DFT results

r2SCAN predicts that lanthanum solute at the Σ5 (210)[001] coincidence-site-lattice symmetric tilt boundary in bcc molybdenum (substitutional at the most compressed Mo site, one solute per 0.89 nm²) (remark: this method missed its lab check) has a segregation energy relative to a substitutional site in bulk Mo (negative = favorable segregation) of -0.05 eV.